Simulation summary

r²SCAN run on O₇P₂Sb [P2₁/c] finished: mean Bader charge (Sb) = 2.77 e, mean Bader charge (P) = 3.89 e, mean Bader charge (O) = -1.51 e
r2SCAN+rVV10 run on C12H16N2O4S [C2] finished: electron density of states mass = 2.1 m_e, effective density of conduction states at 300 K = 7.5e+19 per cm³, distance to the next conduction band = 0.15 eV, hole mass = 21 m_e, hole density of states mass = 13 m_e, effective density of valence states at 300 K = 1.2e+21 per cm³